When CrFeSi (Cmmm) is calculated with DFT-r2SCAN, the partial DOS of Cr 3d states at EF per eV and Cr atom is 0.53, the partial DOS of Fe 3d states at EF per eV and Fe atom is 0.72 and the partial DOS of Si 3p states at EF per eV and Si atom is 0.076.

We ran DFT-r2SCAN on hexagonal AgGaHf (P6̄m2, #187) and found that its partial DOS of Hf 5d states at EF per eV and Hf atom is 1.01, its partial DOS of Ag 4d states at EF per eV and Ag atom is 0.072, its partial DOS of Ga 4s states at EF per eV and Ga atom is 0.009 and its partial DOS of Ga 4p states at EF per eV and Ga atom is 0.20.

We ran DFT-r2SCAN on orthorhombic Ge₂NdPd (Cmcm, #63) and found that its partial DOS of Nd 5d states at EF per eV and Nd atom is 0.45, its partial DOS of Pd 4d states at EF per eV and Pd atom is 0.22, its partial DOS of Ge 4s states at EF per eV and Ge atom is 0.048 and its partial DOS of Ge 4p states at EF per eV and Ge atom is 0.25.

When tetragonal Al₂CaIr₂ (P4/mbm, #127) is calculated with DFT-r2SCAN, the partial DOS of Ca 3d states at EF per eV and Ca atom is 0.10, the partial DOS of Ir 5d states at EF per eV and Ir atom is 0.27 and the partial DOS of Al 3p states at EF per eV and Al atom is 0.21.

When orthorhombic CCo₂GaLa₂ (Immm, #71) is calculated with DFT-r2SCAN, the partial DOS of La 5d states at EF per eV and La atom is 0.65, the partial DOS of La 4f states at EF per eV and La atom is 0.061, the partial DOS of Co 3d states at EF per eV and Co atom is 0.53, the partial DOS of Ga 4s states at EF per eV and Ga atom is 0.007, the partial DOS of Ga 4p states at EF per eV and Ga atom is 0.37 and the partial DOS of C 2p states at EF per eV and C atom is 0.15.

We ran r2SCAN+rVV10 on orthorhombic CeGdS₂Se₄ (Amm2, #38) and found that its partial DOS of Ce 5d states at EF per eV and Ce atom is 0.056, its partial DOS of Ce 4f states at EF per eV and Ce atom is 1.75, its partial DOS of Gd 5d states at EF per eV and Gd atom is 0.020, its partial DOS of Gd 4f states at EF per eV and Gd atom is 0.009, its partial DOS of Se 4p states at EF per eV and Se atom is 0.24 and its partial DOS of S 3p states at EF per eV and S atom is 0.021.

We ran DFT-r2SCAN on tetragonal Au₂La₂Sn (P4/mbm, #127) and found that its partial DOS of La 5d states at EF per eV and La atom is 0.65, its partial DOS of La 4f states at EF per eV and La atom is 0.093, its partial DOS of Au 5d states at EF per eV and Au atom is 0.043, its partial DOS of Sn 5s states at EF per eV and Sn atom is 0.031 and its partial DOS of Sn 5p states at EF per eV and Sn atom is 0.41.

When tetragonal Al₂O₉Sr₄Tl (I4/mmm, #139) is calculated with DFT-r2SCAN, the partial DOS of Tl 6s states at EF per eV and Tl atom is 0.007, the partial DOS of Tl 6p states at EF per eV and Tl atom is 0.016, the partial DOS of Sr 4d states at EF per eV and Sr atom is 0.014, the partial DOS of Al 3p states at EF per eV and Al atom is 0.008 and the partial DOS of O 2p states at EF per eV and O atom is 0.38.